[PBEsol] Cu2TeSe (11-20) [P-6m2], 10.1-Å-thick slab: density of states within about 0.2 eV of the Fermi level = 0.608 states/eV per atom
[r2SCAN] lanthanum nickel iodide (La2Ni2I) [P-6m2], (11-20)-oriented surface, 8.1-Å-thick slab: density of states within about 0.2 eV of the Fermi level = 1.090 states/eV per atom
[PBEsol] rocksalt vanadium(IV) carbide (001), 16.6-Å-thick slab: density of states within about 0.2 eV of the Fermi level = 0.567 states/eV per atom
[PBE] vanadium rhenium silicide (VReSi4) [C2/m], (100)-oriented surface, 7.7-Å-thick slab: density of states within about 0.2 eV of the Fermi level = 0.688 states/eV per atom
[BLYP] fcc elemental tin (110), 3.4-Å-thick slab (remark: doubtful): density of states within about 0.2 eV of the Fermi level = 0.663 states/eV per atom
[LDA] VSnSe4 [C2/m], sheet, 2 layers: density of states within about 0.2 eV of the Fermi level = 0.487 states/eV per atom, largest spin moment on one atom = 0.003 μB
[AM05] intermetallic CoPt (001) [Pmma], 9.1-Å-thick slab: density of states within about 0.2 eV of the Fermi level = 1.311 states/eV per atom, spin polarisation near the Fermi level = -67.85 %, largest spin moment on one atom = 1.934 μB
[LDA] titanium disilicide (TiSi2), film with its surfaces parallel to the (001) planes, ≈8-Å-thick layer: density of states within about 0.2 eV of the Fermi level = 0.750 states/eV per atom
[r2SCAN] bcc elemental chromium (111), 6.5-Å-thick slab: density of states within about 0.2 eV of the Fermi level = 1.269 states/eV per atom
[PBEsol] barium iron phosphide (BaFe2P2) [I4/mmm], (101)-oriented surface, 14.5-Å-thick slab (remark: doubtful): density of states within about 0.2 eV of the Fermi level = 0.736 states/eV per atom
[PBE] Mg2Zn [I4/mmm], (101) surface, 9.3 Å film (remark: doubtful): density of states within about 0.2 eV of the Fermi level = 0.498 states/eV per atom
[PBEsol] face-centered cubic palladium (001), 7.8-Å-thick slab: density of states within about 0.2 eV of the Fermi level = 2.133 states/eV per atom
[PBE] intermetallic AlCu (10-10) [R-3m], 5.6-Å-thick slab: density of states within about 0.2 eV of the Fermi level = 0.383 states/eV per atom
[LDA] Mn2SiGe [P21]: density of states within about 0.2 eV of the Fermi level = 0.823 states/eV per atom, spin polarisation near the Fermi level = -31.44 %, largest spin moment on one atom = 1.028 μB
[PW91] intermetallic Mn2CoNi (110) [P4/mmm], 8.1-Å-thick slab: density of states within about 0.2 eV of the Fermi level = 1.097 states/eV per atom, spin polarisation near the Fermi level = 32.00 %, largest spin moment on one atom = 3.602 μB
[PBEsol] hcp copper (11-20) [P63/mmc], 5.1-Å-thick slab: density of states within about 0.2 eV of the Fermi level = 0.340 states/eV per atom
[PBE] titanium aluminum arsenide (Ti2AlAs) [Imm2], (100)-oriented surface, 5.1-Å-thick slab: density of states within about 0.2 eV of the Fermi level = 1.047 states/eV per atom
[PW91] manganous oxide (MnO), film with its surfaces parallel to the (001) planes, ca. 11 Å thick, outermost manganese exchanged for iron: density of states within about 0.2 eV of the Fermi level = 0.784 states/eV per atom, spin polarisation near the Fermi level = -14.62 %, largest spin moment on one atom = 4.163 μB
[LDA] Hf2CN (10-10) [R-3m], 3.7-Å-thick slab: density of states within about 0.2 eV of the Fermi level = 0.645 states/eV per atom
[PW91] Zr2SiGe (010) [P21/m], 7.7-Å-thick slab: density of states within about 0.2 eV of the Fermi level = 0.503 states/eV per atom
[r2SCAN] tantalum niobium oxide (TaNb3O8) [Cmmm], (010)-oriented surface, 7.0-Å-thick slab: density of states within about 0.2 eV of the Fermi level = 0.520 states/eV per atom
[PBE] hafnium(IV) carbide (HfC), film with its surfaces parallel to the (110) planes, ca. 10 Å thick, outermost hafnium exchanged for niobium: density of states within about 0.2 eV of the Fermi level = 0.503 states/eV per atom
[PBEsol] intermetallic Pb3Sn, film with its surfaces parallel to the (0001) planes, ≈11-Å-thick layer: density of states within about 0.2 eV of the Fermi level = 0.548 states/eV per atom
[PBEsol] zirconium vanadium nitride (Zr2VN3) [P-3m1], (10-10)-oriented surface, 8.1-Å-thick slab (remark: doubtful): density of states within about 0.2 eV of the Fermi level = 0.514 states/eV per atom